[r2SCAN] GaNaTe₂ (I4/mcm), (1 1 0)-oriented surface (remark: may be polar): surface energy per unit area = 0.59 J/m²
[r²SCAN+rVV10] Hg₂Te₃Zn (Cc), (2 2 1̄)-oriented surface: surface energy per unit area = 0.36 J/m²
[r2SCAN] Ni₂SiZn₃ (Fd3̄m), (3 3 1)-oriented surface, nonmagnetic calculation: surface energy per unit area = 1.64 J/m²
[r²SCAN+rVV10] Ag₅Te₃ (I4/mcm), (3 0 1)-oriented surface (remark: perhaps lowered by a distortion): surface energy per unit area = 0.44 J/m²